DFT results

According to DFT-LDA, TiWO5 (Pmc21, orthorhombic) (remark: doubtful) has a directionally averaged hole effective mass (harmonic mean) of 1.574 mₑ. At the GGA-PBE level, Sr2TiSnO6 (I4/m, tetragonal) (remark: doubtful) shows a directionally averaged hole effective mass (harmonic mean) of 1.826 mₑ. At the GGA-PBE level, Sr2ZrSnO6 (C2/m, monoclinic) (+1.5% (001) biaxial strain) (remark: doubtful) shows a directionally averaged hole effective mass (harmonic mean) of 2.181 mₑ. At the GGA-PBEsol level, Ga2AlN3 (P3m1, trigonal) (+2% (0001) biaxial strain) shows a directionally averaged hole effective mass (harmonic mean) of 0.480 mₑ, a total energy per atom referenced to zero strain of 11.94 meV atom⁻¹ and a mean in-plane stress (negative in compression) of 8.509 GPa. At the DFT-LDA level, Pb3SnO4 (Pm) (remark: doubtful) shows a directionally averaged hole effective mass (harmonic mean) of 1.002 mₑ. At the GGA-PBEsol level, 24R-silicon carbide (R3m, rhombohedral) (-0.5% (0001) biaxial strain) shows a directionally averaged hole effective mass (harmonic mean) of 0.711 mₑ, a total energy per atom referenced to zero strain of 0.998 meV atom⁻¹ and a mean in-plane stress (negative in compression) of -3.039 GPa. In the lab, unstrained SiC (4H, P63mc) shows a hole mass of 1 m_e (density-of-states). At the GGA-PBEsol level, Ca2TiZrO6 (P4/mcc, tetragonal) (remark: doubtful) shows a directionally averaged hole effective mass (harmonic mean) of 0.733 mₑ. At the mBJ level, Y2InGaO6 (P-6m2, hexagonal) (at 6 GPa) (remark: doubtful) shows a directionally averaged hole effective mass (harmonic mean) of 2.563 mₑ.